compound & space group & system & functional & remark & result \\
\hline
initially bare Rh(111), after adsorbing 8.0 F per nm² & - & reaction 1/2 F2(g) → F(surface), 0.75 nm² cell & rev-vdW-DF2//r2SCAN+rVV10 & r2SCAN+rVV10 missed its lab check; r2SCAN+rVV10's magnetism here may be an artefact & avg. reaction energy, zero to current coverage -2.47 eV; mean reaction energy between 5.4 nm⁻² and this coverage -2.34 eV \\
initially bare amorphous HfO2 surface with O replaced by 2 F (5.0 per nm²) & - & recoil ejection of HfF5 from the surface, collective kick of the HfF5 unit (shared ligands in) along the surface normal, outward, 1 Hf–F and 4 F–Hf bonds to the surface, Hf at −1.87 Å relative to the highest atom, 1.19 nm² cell, 0 K, one 13.05 eV trajectory & r2SCAN molecular dynamics & a learned potential made the glass & potential energy change at 158.9 fs 6.83 eV; potential energy change at 187.05 fs 7.21 eV; potential energy change at 214.05 fs 7.13 eV \\
wurtzite AlN & P63mc & Au on Al's site, charge -2, atom: N with 3 Al at 1.82 Å and 1 Au at 2.21 Å, 2.2 Å from the defect & r²SCAN & - & ground-state partial charge on nitrogen from Bader analysis -2.16 e; Bader charge difference Δq of N (defective minus pristine crystal) 0.24 e \\
HZO & #7 & defect pair of Hf-site Si and Hf-site Ta (SiHf–TaHf), polar orthorhombic phase, Hf and Zr in alternate (001) planes, charge +1, atom: O with 1 Si at 1.70 Å, 2 Zr at 2.20 to 2.39 Å and 1 Hf at 2.79 Å, 1.7 Å from the defect & r2SCAN ΔSCF & such values missed their lab check & ΔE_B(O 1s) relative to the same site in the perfect lattice 0.50 eV; O 1s binding energy minus its site-averaged value in the defect-free lattice 0.73 eV; O 1s initial-state CLS vs. the equivalent site in defect-free bulk 0.32 eV; final-state contribution to the O 1s core-level shift relative to the same site in the perfect crystal 0.18 eV \\